- amorphous GaZnO_x (Ga/Zn = 1/5), O atom (neighbours Zn at 1.87 Å (which has 4 O), Zn at 1.91 Å (4 O), Zn at 1.93 Å (4 O)), non-defective cell, melt-quench realization 2, spectrum broadened by 1 eV, photon energies calibrated using the experimental ZnO peak: r2SCAN with half a core hole (remark: such values missed their lab check; a learned potential made the glass) O K-edge onset energy (σ = 0.25 Mb) 531.52 eV, centre of gravity of the oxygen K-edge X-ray absorption spectrum over 528–548 eV 538.75 eV, energy of the 1st of 3 peaks in the oxygen K-edge X-ray absorption spectrum 536.5 eV, hν at the 2nd of 3 O K-edge absorption maxima 544.4 eV, E_peak (O K-edge absorption, peak 3 of 3) 547.0 eV
- amorphous multicomponent oxide with In, Ga and Zn cations in a mole ratio of 2:1:1, O atom (neighbours Ga at 1.82 Å (which has 4 O), In at 2.13 Å (5 O), Zn at 2.21 Å (5 O), In at 2.45 Å (6 O)), non-defective cell, melt-quench realization 5, spectrum broadened by 1 eV, photon energies calibrated using the experimental ZnO peak: r2SCAN with half a core hole (remark: such values missed their lab check; a learned potential made the glass) O K-edge onset energy (σ = 0.25 Mb) 531.68 eV, centre of gravity of the oxygen K-edge X-ray absorption spectrum over 528–548 eV 538.73 eV, energy of the 1st of 3 peaks in the oxygen K-edge X-ray absorption spectrum 533.5 eV, hν at the 2nd of 3 O K-edge absorption maxima 535.7 eV, E_peak (O K-edge absorption, peak 3 of 3) 538.8 eV
- amorphous InGaZnO₄ with a low mass density of 5.24 g cm⁻³, O atom (of a hydroxyl; neighbours Zn at 2.11 Å (which has 4 O), In at 2.28 Å (6 O), In at 2.37 Å (6 O); H at 0.975 Å; 0.97 Å from the defect) at interstitial H (charge +1; as a hydroxyl; nearest metals Zn at 2.5 Å, Zn at 2.5 Å, In at 2.8 Å, In at 2.8 Å and Ga at 2.9 Å), 1 eV line broadening, absolute energy scale set by the measured peak of ZnO: LAK with a full core hole on r2SCAN geometries (remark: such values missed their lab check; a learned potential made the glass; includes a lasting rearrangement of the glass) O K-edge onset energy (σ = 0.25 Mb) 533.42 eV, centre of gravity of the oxygen K-edge X-ray absorption spectrum over 528–548 eV 538.89 eV, energy of the 1st of 2 peaks in the oxygen K-edge X-ray absorption spectrum 536.6 eV, hν at the 2nd of 2 O K-edge absorption maxima 539.1 eV
- amorphous InGaO_x (In/Ga = 2/1), O atom (neighbours In at 2.07 Å (which has 5 O), In at 2.11 Å (7 O), In at 2.27 Å (7 O), In at 2.42 Å (6 O)), non-defective cell, melt-quench realization 5, spectrum broadened by 1 eV, photon energies calibrated using the experimental ZnO peak: r2SCAN with half a core hole (remark: such values missed their lab check; a learned potential made the glass) O K-edge onset energy (σ = 0.25 Mb) 531.07 eV, centre of gravity of the oxygen K-edge X-ray absorption spectrum over 528–548 eV 538.71 eV, energy of the 1st of 3 peaks in the oxygen K-edge X-ray absorption spectrum 533.0 eV, hν at the 2nd of 3 O K-edge absorption maxima 539.2 eV, E_peak (O K-edge absorption, peak 3 of 3) 544.3 eV
- amorphous In2O3, O atom (neighbours In at 2.00 Å (which has 4 O), In at 2.13 Å (6 O), In at 2.14 Å (6 O); 2.74 Å from the defect) at an O vacancy (charge +2; the missing O was bonded to 4 In; nearest metals In at 2.3 Å, In at 2.5 Å, In at 2.5 Å, In at 2.7 Å and In at 3.7 Å), 1 eV broadening, energy scale calibrated to ZnO's measured peak: r2SCAN with half a core hole (remark: such values missed their lab check; a learned potential made the glass) O K-edge onset energy (σ = 0.25 Mb) 530.66 eV, centre of gravity of the oxygen K-edge X-ray absorption spectrum over 528–548 eV 538.44 eV, energy of the 1st of 6 peaks in the oxygen K-edge X-ray absorption spectrum 532.4 eV, hν at the 2nd of 6 O K-edge absorption maxima 533.7 eV, E_peak (O K-edge absorption, peak 3 of 6) 538.9 eV, X-ray absorption peak energy Ep (O K edge, 4th of 6 peaks) 540.5 eV
- amorphous GaZnO_x (Ga/Zn = 1/2), O atom (neighbours Zn at 1.84 Å (which has 3 O), Zn at 1.98 Å (4 O), Zn at 2.00 Å (4 O), Zn at 2.02 Å (4 O); 3.3 Å from the defect) at an O vacancy (charge +2; the missing O was bonded to 4 Zn; nearest metals Zn at 2.4 Å, Zn at 2.5 Å, Zn at 2.7 Å, Zn at 2.8 Å and Zn at 3.2 Å), 1 eV line broadening, absolute energy scale set by the measured peak of ZnO: LAK with a full core hole on r2SCAN geometries (remark: such values missed their lab check; a learned potential made the glass) O K-edge onset energy (σ = 0.25 Mb) 531.68 eV, centre of gravity of the oxygen K-edge X-ray absorption spectrum over 528–548 eV 538.78 eV, energy of the 1st of 2 peaks in the oxygen K-edge X-ray absorption spectrum 536.1 eV, hν at the 2nd of 2 O K-edge absorption maxima 545.5 eV
- amorphous In-Ga-Zn oxide (In:Ga:Zn = 3:2:1), O atom (neighbours In at 2.13 Å (which has 5 O), In at 2.29 Å (5 O), In at 2.32 Å (6 O), In at 2.33 Å (5 O); 2.4 Å from the defect) at an O vacancy (charge 0; the missing O was bonded to 3 In; nearest metals In at 1.9 Å, In at 1.9 Å, In at 2.5 Å, In at 3.0 Å and Ga at 3.4 Å), 1 eV broadening, energy scale calibrated to ZnO's measured peak: r2SCAN with half a core hole (remark: such values missed their lab check; a learned potential made the glass) O K-edge onset energy (σ = 0.25 Mb) 530.77 eV, centre of gravity of the oxygen K-edge X-ray absorption spectrum over 528–548 eV 537.90 eV, energy of the 1st of 4 peaks in the oxygen K-edge X-ray absorption spectrum 532.5 eV, hν at the 2nd of 4 O K-edge absorption maxima 535.0 eV, E_peak (O K-edge absorption, peak 3 of 4) 537.6 eV, X-ray absorption peak energy Ep (O K edge, 4th of 4 peaks) 540.8 eV
- amorphous multicomponent oxide with In, Ga and Zn cations in a mole ratio of 2:1:3, O atom (neighbours Zn at 1.94 Å (which has 4 O), Zn at 1.97 Å (4 O), In at 2.08 Å (5 O), Zn at 2.47 Å (5 O); 3.86 Å from the defect) at an O vacancy (charge +2; the missing O was bonded to 1 In and 3 Zn; nearest metals Zn at 1.9 Å, Zn at 2.1 Å, In at 2.5 Å, Zn at 2.6 Å and Zn at 3.1 Å), 1 eV line broadening, absolute energy scale set by the measured peak of ZnO: LAK with a full core hole on r2SCAN geometries (remark: such values missed their lab check; a learned potential made the glass) O K-edge onset energy (σ = 0.25 Mb) 531.24 eV, centre of gravity of the oxygen K-edge X-ray absorption spectrum over 528–548 eV 538.19 eV, energy of the 1st of 3 peaks in the oxygen K-edge X-ray absorption spectrum 533.9 eV, hν at the 2nd of 3 O K-edge absorption maxima 536.7 eV, E_peak (O K-edge absorption, peak 3 of 3) 539.4 eV